First-principles data

compound	space group	system	theory	remark	result
Ca2ZrSnO6	Pm	-	GGA-PBEsol	-	density 4.688 g/cm³; mean distance to the nearest neighbour 2.091 Å; lattice constant a 4.088 Å; lattice constant b 4.037 Å; lattice constant c 8.292 Å; β of the conventional cell 91.52 °
Ge₂H₆O₂S	Cmcm, #63	-2.25% strain along [010], no Poisson relaxation	MS0	-	mean electron effective mass 0.79 electron masses
barium nickelate	P6₃mc, #186	-	LDA	doubtful: it includes the strain energy of another functional's geometry	formation energy -2.2 eV per atom
ordered Mg₀.₅Zn₀.₅PbS₂	I4̄, #82	at 4 gigapascals	PET-OMAD-S (machine-learned potential)	-	volume 21 Å³ per atom
CaCoSb2	P4/nmm	-	r²SCAN	doubtful	formation energy -0.5 eV per atom
SnPd₃	Fm3̄m, #225	-	WC	-	density of states within about 0.2 eV of the Fermi level 0.433 states/eV per atom; mean Fermi velocity 8.106 10⁵ m/s
ordered Sr₀.₈Ba₀.₂S	I4/mmm, #139	-	r²SCAN	-	bulk modulus 50 GPa
In₂P₂SnO₈	P3̄, #147	-	r²SCAN+rVV10	-	formation energy -2.0 eV per atom